DFT results

Crystal	Space group	Functional	Density of electronic states g(E) within roughly 0.2 eV on either side of the Fermi level [states/eV per atom]	⟨vF⟩ [10⁵ m/s]
In	Im-3m	PBE	0.481	14.35